CsNdHgTe3 (space group Cmcm) was studied in r2SCAN+rVV10, where its average volume per atom equals 38.1 Å³ per atom.
Within DFT (r2SCAN), cubic Al₆Mg₄O₁₂S (space group I4̄3m) is found to have an average volume per atom of 13.5 Å³ per atom.
Within DFT (r2SCAN), NaHf2N3 (space group P-3m1) is found to have an average volume per atom of 12.6 Å³ per atom.
PdCu7 (space group Fm-3m) was studied in DFT (r2SCAN), where its average volume per atom equals 12.0 Å³ per atom.